Calculated properties

Ti3VWSi3 in #182 | rSCAN (remark: doubtful: the average over energy may be far from the value at the Fermi level itself, and can even change the other way) | density of electronic states g(E) within roughly 0.4 eV on either side of the Fermi level: 0.626 states/eV per atom